Simulation summary

In the lab, unstrained Fe2O3 (α (hematite), R-3c) shows a saturation moment per atom of 0.002 μB (in a saturating field, along perpendicular to [111], weak ferromagnetic moment of canted antiferromagnet). At the r2SCAN meta-GGA level, α-Fe2O3 (space group R-3c) (+4.5% biaxial strain in the (0001) plane, other dimensions held) shows a magnetic moment of 0.00 μB per atom.